1. alpha-tantalum: r2SCAN+SOC DOS within ~0.4 eV of E_F 1.299 states/eV per atom
2. CuGeAsS in R3m, #160, arsenic-site phosphorus, 12.5% P doping: r2SCAN+D3(BJ)+SOC DOS within ~0.4 eV of E_F 0.085 states/eV per atom